First-principles data

crystal, theory, remark, result
the reaction cyclo[SiSiSi]* → SiSiSi* on Ru(0001), optB88-vdW//rev-vdW-DF2, the same calculation in rev-vdW-DF2 missed its lab check; an adsorbate's atoms are at most weakly bonded to each other, reaction barrier measured from the adsorbed reactant 0.33 eV
reaction Mo(Cp)* → Mo* + (Cp)* on Mo(321), optB88-vdW//rev-vdW-DF2, the same calculation in rev-vdW-DF2 missed its lab check, reaction barrier measured from the adsorbed reactant 0.25 eV
PFO* → PF* + O* on Rh(211), optB88-vdW//rev-vdW-DF2, "the same calculation in rev-vdW-DF2 missed its lab check; the barrier may be too low, as DFT didn't follow the whole path", reaction barrier measured from the adsorbed reactant 0.82 eV
CH3CH(CH3)OH* → CH3CH(CH2)OH* + H* on Ir(111), rev-vdW-DF2, this method missed its lab check, reaction barrier measured from the adsorbed reactant 0.66 eV; transition-state energy referenced to the vapour-phase reactant -0.20 eV